Computed values

At the r2SCAN with spin–orbit coupling level, Lu2 Po1 S2 (Immm) shows a valence spin splitting of 0.00 meV, a valence spin splitting coefficient α of 0.00 eV Å, a conduction spin splitting of 0.00 meV and a conduction spin splitting coefficient α of 0.00 eV Å. According to r2SCAN with spin–orbit coupling, Cs2 H1 Sb1 (Pnma) has a valence spin splitting of 0.00 meV, a valence spin splitting coefficient α of 0.00 eV Å, a conduction spin splitting of 0.00 meV and a conduction spin splitting coefficient α of 0.00 eV Å. According to r2SCAN with spin–orbit coupling, Na3 Pa1 S6 Sn2 (C2/m) has a valence spin splitting of 0.00 meV, a valence spin splitting coefficient α of 0.00 eV Å, a conduction spin splitting of 0.00 meV and a conduction spin splitting coefficient α of 0.00 eV Å. According to r2SCAN with spin–orbit coupling, C3H6Br2Cu2N6 (P21/m) has a valence spin splitting of 0.00 meV, a valence spin splitting coefficient α of 0.00 eV Å, a conduction spin splitting of 0.00 meV and a conduction spin splitting coefficient α of 0.00 eV Å. At the r2SCAN with spin–orbit coupling level, Co2TeO6 (P42/mnm) shows a valence spin splitting of 0.00 meV, a valence spin splitting coefficient α of 0.00 eV Å, a conduction spin splitting of 0.00 meV and a conduction spin splitting coefficient α of 0.00 eV Å. According to r2SCAN with spin–orbit coupling, Ba1 Ge1 O3 (P-62m) has a valence spin splitting of 0.00 meV and a conduction spin splitting of 0.00 meV. At the r2SCAN with spin–orbit coupling level, Na2 O6 Si2 Zn1 (C2/c) shows a valence spin splitting of 0.00 meV, a valence spin splitting coefficient α of 0.00 eV Å, a conduction spin splitting of 0.00 meV and a conduction spin splitting coefficient α of 0.00 eV Å. At the r2SCAN with spin–orbit coupling level, C19H13Br2N3O2 (C2/c) shows a valence spin splitting of 0.00 meV, a valence spin splitting coefficient α of 0.00 eV Å, a conduction spin splitting of 0.00 meV and a conduction spin splitting coefficient α of 0.00 eV Å. At the r2SCAN with spin–orbit coupling level, In1 Ir3 Na4 S8 (R-3m) shows a valence spin splitting of 0.00 meV, a valence spin splitting coefficient α of 0.00 eV Å, a conduction spin splitting of 0.00 meV and a conduction spin splitting coefficient α of 0.00 eV Å. At the r2SCAN with spin–orbit coupling level, (NH4)2Mo4O13 (P-1) shows a valence spin splitting of 0.00 meV, a valence spin splitting coefficient α of 0.00 eV Å, a conduction spin splitting of 0.00 meV and a conduction spin splitting coefficient α of 0.00 eV Å. At the r2SCAN with spin–orbit coupling level, As1 Ba4 Bi1 Br2 (P2/m) shows a valence spin splitting of 0.00 meV, a valence spin splitting coefficient α of 0.00 eV Å, a conduction spin splitting of 0.00 meV and a conduction spin splitting coefficient α of 0.00 eV Å. At the r2SCAN with spin–orbit coupling level, Mo1 S1 Se1 (P-3m1) shows a valence spin splitting of 0.00 meV, a valence spin splitting coefficient α of 0.00 eV Å, a conduction spin splitting of 0.00 meV and a conduction spin splitting coefficient α of 0.00 eV Å. According to r2SCAN with spin–orbit coupling, F1 In1 O2 Sn1 (P4mm) has a valence spin splitting of 0.00 meV, a conduction spin splitting of 0.00 meV and a conduction spin splitting coefficient α of 0.16 eV Å. According to r2SCAN with spin–orbit coupling, Be1 Br4 Cs1 Rb1 (P21/m) has a valence spin splitting of 0.00 meV, a valence spin splitting coefficient α of 0.00 eV Å, a conduction spin splitting of 0.00 meV and a conduction spin splitting coefficient α of 0.00 eV Å. According to r2SCAN with spin–orbit coupling, C12H12F12 (P-1) has a valence spin splitting of 0.00 meV, a valence spin splitting coefficient α of 0.00 eV Å, a conduction spin splitting of 0.00 meV and a conduction spin splitting coefficient α of 0.00 eV Å. According to r2SCAN with spin–orbit coupling, As1 Co1 O4 (Imma) has a valence spin splitting of 0.00 meV, a valence spin splitting coefficient α of 0.00 eV Å, a conduction spin splitting of 0.00 meV and a conduction spin splitting coefficient α of 0.00 eV Å. According to r2SCAN with spin–orbit coupling, C7H4BrNO3 (P21/c) has a valence spin splitting of 0.00 meV, a valence spin splitting coefficient α of 0.00 eV Å, a conduction spin splitting of 0.00 meV and a conduction spin splitting coefficient α of 0.00 eV Å. At the r2SCAN with spin–orbit coupling level, Cs3SnGe2Cl9 (P-3m1) shows a valence spin splitting of 0.00 meV, a valence spin splitting coefficient α of 0.00 eV Å, a conduction split off energy of 0.32 eV, a conduction spin splitting of 0.00 meV and a conduction spin splitting coefficient α of 0.00 eV Å. At the r2SCAN with spin–orbit coupling level, BaLaCuTe3 (Pnma) shows a valence spin splitting of 0.00 meV, a valence spin splitting coefficient α of 0.00 eV Å, a conduction spin splitting of 0.00 meV and a conduction spin splitting coefficient α of 0.00 eV Å. At the r2SCAN with spin–orbit coupling level, C6H4Cl2O2 (P21/c) shows a valence spin splitting of 0.00 meV, a valence spin splitting coefficient α of 0.00 eV Å, a conduction spin splitting of 0.00 meV and a conduction spin splitting coefficient α of 0.00 eV Å. According to r2SCAN with spin–orbit coupling, Cs2 Ga6 Ge3 S14 (P-3m1) has a valence spin splitting of 0.00 meV, a valence spin splitting coefficient α of 0.00 eV Å, a conduction spin splitting of 0.00 meV and a conduction spin splitting coefficient α of 0.00 eV Å. At the r2SCAN with spin–orbit coupling level, O1 Pa1 S2 Tl1 (P4/mmm) shows a valence spin splitting of 0.00 meV, a valence spin splitting coefficient α of 0.00 eV Å, a conduction spin splitting of 0.00 meV and a conduction spin splitting coefficient α of 0.00 eV Å. At the r2SCAN with spin–orbit coupling level, C3H5N3O4S (P-1) shows a valence spin splitting of 0.00 meV, a valence spin splitting coefficient α of 0.00 eV Å, a conduction spin splitting of 0.00 meV and a conduction spin splitting coefficient α of 0.00 eV Å. At the r2SCAN with spin–orbit coupling level, alpha-SnS (Pnma) shows a valence spin splitting of 0.00 meV, a valence spin splitting coefficient α of 0.00 eV Å, a conduction spin splitting of 0.00 meV and a conduction spin splitting coefficient α of 0.00 eV Å. At the r2SCAN with spin–orbit coupling level, Hf1 K3 La3 Se8 (R-3m) shows a valence spin splitting of 0.00 meV, a valence spin splitting coefficient α of 0.00 eV Å, a conduction spin splitting of 0.00 meV and a conduction spin splitting coefficient α of 0.00 eV Å. According to r2SCAN with spin–orbit coupling, Na3RhH4 (Cmcm) has a valence spin splitting of 0.00 meV, a valence spin splitting coefficient α of 0.00 eV Å, a conduction spin splitting of 0.00 meV and a conduction spin splitting coefficient α of 0.00 eV Å. According to r2SCAN with spin–orbit coupling, Cs1 Cu1 O8 Tc2 (P-3) has a valence spin splitting of 0.00 meV, a valence spin splitting coefficient α of 0.00 eV Å, a conduction spin splitting of 0.00 meV and a conduction spin splitting coefficient α of 0.00 eV Å. According to r2SCAN with spin–orbit coupling, C5H3ClN2O2 (P21/c) has a valence spin splitting of 0.00 meV, a valence spin splitting coefficient α of 0.00 eV Å, a conduction spin splitting of 0.00 meV and a conduction spin splitting coefficient α of 0.00 eV Å. According to r2SCAN with spin–orbit coupling, BaPtCl6 (R-3m) has a valence spin splitting of 0.00 meV, a valence spin splitting coefficient α of 0.00 eV Å, a conduction spin splitting of 0.00 meV and a conduction spin splitting coefficient α of 0.00 eV Å. At the r2SCAN with spin–orbit coupling level, Al2O3 (P21/c) shows a valence spin splitting of 0.00 meV, a valence spin splitting coefficient α of 0.00 eV Å, a conduction spin splitting of 0.00 meV and a conduction spin splitting coefficient α of 0.00 eV Å. At the r2SCAN with spin–orbit coupling level, Bi1 Cl6 Cs2 Li1 (Fm-3m) shows a valence spin splitting of 0.00 meV, a valence spin splitting coefficient α of 0.00 eV Å, a conduction spin splitting of 0.00 meV and a conduction spin splitting coefficient α of 0.00 eV Å. According to r2SCAN with spin–orbit coupling, Ca1 O7 P2 Pd1 (Imma) has a valence spin splitting of 0.00 meV, a valence spin splitting coefficient α of 0.00 eV Å, a conduction spin splitting of 0.00 meV and a conduction spin splitting coefficient α of 0.00 eV Å.